Calculations on Mn on Hf's site in HfSiO4 (space group I41/amd) (charge 0, spin 3/2, about C2v symmetry, nucleus: Hf with 8 O at 2.09 to 2.27 Å, 3.47 Å from the atom with the most spin, mean of 2 alike) with DFT-HSE06 (remark: hardly checked against measurements for such a metal; the isotropic part lacks core polarization) yield an isotropic ¹⁷⁷Hf hyperfine coupling a of 2.42 MHz and an axial ¹⁷⁷Hf hyperfine coupling b (A∥ = a + 2b) of 0.21 MHz. With r2SCAN on HSE06 geometries, we obtain for Ti on the Hf site neighboring Zr on the Hf site (Ti_Hf–Zr_Hf) in baddeleyite-type HfO2 (charge -1, spin 1/2, about C1 symmetry, nucleus: Hf with 7 O at 2.07 to 2.26 Å, 3.41 Å from the atom with the most spin) (remark: hardly checked against measurements for such a metal; the isotropic part lacks core polarization) an isotropic ¹⁷⁷Hf hyperfine coupling a of 5.89 MHz and an axial ¹⁷⁷Hf hyperfine coupling b (A∥ = a + 2b) of -0.16 MHz. With DFT-HSE06, we obtain for Ta on the Hf site neighboring H in an interstitial position (Ta_Hf–H_i) in Hf1 O4 Zr1 (space group Pc, no. 7) (polar orthorhombic phase, Hf and Zr in alternate (001) planes, charge -1, spin 1/2, about C1 symmetry, nucleus: Hf with 7 O at 2.09 to 2.33 Å and 1 H at 2.44 Å, 3.43 Å from the atom with the most spin) (remark: hardly checked against measurements for such a metal; the isotropic part lacks core polarization) an isotropic ¹⁷⁷Hf hyperfine coupling a of -1.23 MHz and an axial ¹⁷⁷Hf hyperfine coupling b (A∥ = a + 2b) of 1.63 MHz.